DFT (r2SCAN) gives Al6BAs7 in R3m (on the lattice of Al6BP7) a mean nearest-neighbour (NN) spacing of 2.292 Å and an average first-shell bond length around the As site of 2.324 Å.
hybrid DFT (HSE06) gives BiAlO2S in P4mm, tetragonal a mean atomic volume of 15.2 A^3/atom.
r2SCAN+SOC gives Na2ZnSnSTe3 in Cm, monoclinic (fixed Ag2ZnSnSTe3 cell) a calculated minimum direct band gap of 0.731 eV.
hybrid DFT (HSE06) predicts that KZn2BO3Cl2 in R32, rhombohedral (+1.5% (0001) biaxial strain, out-of-plane dimension fixed) (remark: without LO-TO splitting) has a highest optical phonon frequency at Γ of 1255 cm⁻¹.